First-principles data

When a surface Ru atom (bonded to 6 Al and 4 Ru, and to N of the adsorbate; 0.3 Å above the adsorbate-free surface's top heavy atom; one of 2 alike) beside intact adsorbed ZrCp(NMe2)3 on clean (110) surface of RuAl (coverage 1.00 per nm²) is calculated with RPBE ΔSCF on r2SCAN+rVV10 geometries (remark: its lab check passed, but had no case like this), the Ru 3d5/2 binding energy shift relative to the substrate peak is 0.28 eV.